TaNb2Ge2 (P4/mbm) by TM => calculated band-gap energy 0.00 eV
L12 Ni₃Mn (Pm-3m) by optPBE-vdW => magnetization M 1.13 Bohr magnetons per atom; vs measured: saturation moment per atom = 1.1 μB (Cu3Au(L1_2) type, ordered, extrapolated to 0 K, highest reported value)
AuCu3 (I4/mmm) by BEEF-vdW => electronic DOS in a window of about ±0.4 eV centered on the Fermi energy 0.294 states/eV per atom
SrPtSi₂Ge (I4mm) by PET-OMAD-S (machine-learned potential) => second-order elastic constant C44 45.46 GPa, highest Γ-point phonon frequency of the simulation cell 339.6 cm^-1, Poisson's ratio (Voigt–Reuss–Hill average) 0.304, vL (polycrystal) 4.523 km s⁻¹, polycrystalline shear wave velocity 2.400 km s⁻¹, θD from elastic constants 300.1 K